First-principles data

crystal	symmetry	system	measured	method	result
Sr3NaSbO6	R-3c	-	-	r2SCAN+U, scaled to measurement	Mn⁴⁺ ²E emission energy (r2SCAN+U) 1.87 eV
AcNaTe2	Fm-3m	-	-	r2SCAN+rVV10	net magnetization 0.00 Bohr magnetons per atom
AgInP2O7	P21/c	-	density 4.67 g/cm³ (monoclinic, single crystal, calculated from X-ray cell)	r2SCAN	density 4.62 g/cm³; signed distance to the hull of all other phases (positive above) -30 meV per atom; cohesive energy 4.94 eV per atom
(001)-oriented AgPtBa2 surface	Pmmn	-	-	r2SCAN	WF 1.97 eV
Li3TeI	P-3m1	-	-	HSE06	calculated lowest direct bandgap 2.99 eV
Au2Re3Se6	C2/c	-	-	r2SCAN	density 8.72 g/cm³; signed distance to the hull of all other phases (positive above) 47 meV per atom; cohesive energy 4.39 eV per atom
(001)-oriented Ru2SrSi2 surface	I4/mmm	-	-	r2SCAN	WF 1.66 eV
HoNiSb	F-43m	(100) surface	-	learned potential, on a structure that it relaxed and DFT didn't	E_ads(C) (MLIP relaxation and energy) 3.65 eV; E_ads(CH3) from MLIP relaxation 0.25 eV; MLP-predicted E_ad of C minus that of CH3 on the MLP-relaxed structure 3.39 eV
Cd2Rb6Cs4O7	P-1	-	-	r2SCAN	net magnetization 0.00 Bohr magnetons per atom
rocksalt thorium monocarbide	-	-	density 10.7 g/cm³, cohesive energy 1435 kJ/mol, or 7.436 eV per atom (heats of formation)	r2SCAN+rVV10	density 10.60 g/cm³; cohesive energy 7.46 eV per atom; N(E_F) 0.411 per eV per atom
Sc3BaN	Pm-3m	-	-	r2SCAN	density 4.48 g/cm³; cohesive energy 3.97 eV per atom; N(E_F) 1.149 per eV per atom
CoNdSi2	Cmcm	-	-	r2SCAN	density 6.29 g/cm³; signed distance to the hull of all other phases (positive above) -24 meV per atom; N(E_F) 0.47 per eV per atom
Si: silicon with 1 As and 1 C added, and 3 Si removed, structure 48d9d9	-	-	-	r2SCAN	energy difference ΔE with respect to the starting configuration -0.62 eV
Rh3AsTe3	Cm	non-spin-polarized	-	r2SCAN	V/N 21.0 Å³ per atom
WSe2 with 10^20.46 niobium dopant atoms per cubic centimetre, synthesized at 1100 °C with the anion share set to 0.85	-	-	-	r2SCAN	log₁₀(p/cm⁻³) 20.46; E_A − E_V 0.0823 eV; common logarithm of the solubility per cubic centimeter 20.96; supersaturation expressed as a chemical potential difference -0.324 eV
SnClF3	I4mm	-	-	HSE06	calculated lowest direct bandgap 4.20 eV